Calculated properties

Ca$_3$Rh$_2$Ge$_4$ (C2/m) was studied in r2SCAN, where its real part of the dielectric function at 633 nm equals 1.4 and its imaginary relative permittivity (2nk) at 633 nm equals 17.
Ca$_2$YSn$_9$ (P4/mmm) was studied in r2SCAN, where its real part of the dielectric function at 633 nm equals -29 and its imaginary relative permittivity (2nk) at 633 nm equals 23.
Sr$_3$Au$_4$Sn$_2$ (C2/m) was studied in r2SCAN, where its real part of the dielectric function at 633 nm equals -2.3 and its imaginary relative permittivity (2nk) at 633 nm equals 16.
Zr$_3$ZnC (Cmmm) was studied in r2SCAN, where its real part of the dielectric function at 633 nm equals 0.61 and its imaginary relative permittivity (2nk) at 633 nm equals 19.
NiZnSn (P4/nmm) was studied in r2SCAN, where its real part of the dielectric function at 633 nm equals 0.86 and its imaginary relative permittivity (2nk) at 633 nm equals 15.
Nb$_2$Ru$_3$Pd$_3$ (Pmmm) was studied in r2SCAN, where its real part of the dielectric function at 633 nm equals -0.65 and its imaginary relative permittivity (2nk) at 633 nm equals 44.
PuBr$_2$ (P$\bar{3}$m1) was studied in r2SCAN+rVV10, where its real part of the dielectric function at 633 nm equals 1.8 and its imaginary relative permittivity (2nk) at 633 nm equals 1.7.
Within r2SCAN+rVV10, Sr$_2$BiSb$_2$ (Immm) is found to have a real part of the dielectric function at 633 nm of 3.2 and an imaginary relative permittivity (2nk) at 633 nm of 12.
Within r2SCAN, DyTl (Pm$\bar{3}$m) is found to have a real part of the dielectric function at 633 nm of -5.8 and an imaginary relative permittivity (2nk) at 633 nm of 26.
Within r2SCAN, GeIrO$_4$ (Cmmm) is found to have a real part of the dielectric function at 633 nm of 4.1 and an imaginary relative permittivity (2nk) at 633 nm of 0.37.
Within r2SCAN, La$_6$AgIn (I4/mmm) is found to have a real part of the dielectric function at 633 nm of -12 and an imaginary relative permittivity (2nk) at 633 nm of 23.
Zr6Ni16Ga7 (Fm-3m) was studied in r2SCAN, where its real part of the dielectric function at 633 nm equals -6.1 and its imaginary relative permittivity (2nk) at 633 nm equals 25.
HfZr$_2$C$_2$ (Immm) was studied in r2SCAN, where its real part of the dielectric function at 633 nm equals 1.7 and its imaginary relative permittivity (2nk) at 633 nm equals 15.
Within r2SCAN, Y$_3$PdAl$_3$Ge$_2$ (P$\bar{6}$2m) is found to have a real part of the dielectric function at 633 nm of 6.2 and an imaginary relative permittivity (2nk) at 633 nm of 21.
Ca$_4$YSe$_5$ (I4/mmm) was studied in r2SCAN+rVV10, where its real part of the dielectric function at 633 nm equals 3.4 and its imaginary relative permittivity (2nk) at 633 nm equals 0.51.
MgPt$_2$Au$_8$ (C2/m) was studied in r2SCAN, where its real part of the dielectric function at 633 nm equals -8.4 and its imaginary relative permittivity (2nk) at 633 nm equals 15.
Mg$_4$RhPd$_2$Au (R$\bar{3}$m) was studied in r2SCAN, where its real part of the dielectric function at 633 nm equals -10 and its imaginary relative permittivity (2nk) at 633 nm equals 12.
Sr2Mg17 (R-3m) was studied in r2SCAN, where its real part of the dielectric function at 633 nm equals -24 and its imaginary relative permittivity (2nk) at 633 nm equals 16.
Ir$_3$Pt (R$\bar{3}$m) was studied in r2SCAN, where its real part of the dielectric function at 633 nm equals -26 and its imaginary relative permittivity (2nk) at 633 nm equals 32.
AgZr$_3$S$_6$ (R$\bar{3}$) was studied in r2SCAN, where its real part of the dielectric function at 633 nm equals 12 and its imaginary relative permittivity (2nk) at 633 nm equals 3.2.
Ti2AgAu (Pmma) was studied in r2SCAN, where its real part of the dielectric function at 633 nm equals -6.6 and its imaginary relative permittivity (2nk) at 633 nm equals 30.
YSc$_2$P$_3$ (P$\bar{3}$m1) was studied in r2SCAN, where its real part of the dielectric function at 633 nm equals 8.2 and its imaginary relative permittivity (2nk) at 633 nm equals 12.
Ir$_3$PdGa$_4$ (P4/mmm) was studied in r2SCAN, where its real part of the dielectric function at 633 nm equals -1.5 and its imaginary relative permittivity (2nk) at 633 nm equals 13.
Within r2SCAN, Hf$_2$NbGe$_2$ (P4/mbm) is found to have a real part of the dielectric function at 633 nm of 4.2 and an imaginary relative permittivity (2nk) at 633 nm of 16.